Computed values

Within DFT-LDA, the (11-20) facet of magnesium oxide (space group No. 186) (thickness t = 8.1 Å) is found to have an ionization potential of 5.82 eV. Measurements on MgO (Fm-3m) find an ionisation energy of 6.7 eV (MIES). Within HSE06 hybrid DFT, the (11-20) facet of Y2ScN3 (space group No. 164) (thickness t = 10.0 Å) is found to have an ionization potential of 3.47 eV. Within GGA-PBEsol, the (010) surface of SiGe (space group Fmmm) (14.3 Å film, hydrogen-capped) is found to have an ionization potential of 4.30 eV. A 2D form of NbSe2Cl2 (space group No. 2) (1 layer thick) was studied in r²SCAN+D3(BJ), where its ionization potential equals 5.52 eV. The (1 1 0) facet of orthorhombic barium vanadium sulfide (thickness t = 11.5 Å) was studied in r2SCAN meta-GGA (remark: doubtful: this method may have relaxed the cell to another structure than the given one), where its ionization potential equals 3.96 eV. The (0 1 0) facet of InAl4P4As (space group No. 44) (thickness t = 7.9 Å) was studied in GGA-PBEsol, where its ionization potential equals 5.17 eV. The (11-20) surface of Cd2HgZn2Se5 (space group R3m) (4.2 Å film) was studied in DFT-LDA, where its ionization potential equals 5.84 eV. A neutral Cl monovacancy in a sheet of CaO4Cl2 (28-site supercell) was studied in HSE06 hybrid DFT (remark: doubtful), where its ionization potential equals 5.25 eV. Within r²SCAN+D3(BJ), an As atom occupying a Se lattice site (site 2 of 3) in a sheet of PdSe6I2 (sublattice concentration 1/24) is found to have an ionization potential of 5.76 eV. The (0 1 0) facet of Pb3SnS4 (space group No. 11) (thickness t = 8.3 Å) was studied in HSEsol, where its ionization potential equals 5.09 eV. Within r2SCAN meta-GGA, the (11-20) facet of SrFeO6I (space group No. 149) (thickness t = 7.8 Å) (remark: not the ground state) is found to have an ionization potential of 6.43 eV. Within HSE06 hybrid DFT, a neutral N monovacancy in a sheet of PdN2O6 (36-site supercell) (remark: doubtful) is found to have an ionization potential of 8.41 eV. Within WC, the (001) surface of KAuS3 (space group C2/c) (13.8 Å film) is found to have an ionization potential of 4.82 eV. Within HSE06 hybrid DFT, a (100) film of PtSnSe (about 9 Å thick, with Ge for the outermost Sn) is found to have an ionization potential of 4.98 eV. Within DFT-LDA, the (1 1 0) facet of calcium silicon nitride (space group No. 122) (thickness t = 7.4 Å) is found to have an ionization potential of 4.41 eV. The (0 1 0) facet of GaAl2Sb3 (space group No. 9) (thickness t = 6.5 Å) was studied in r²SCAN+D4, where its ionization potential equals 5.08 eV.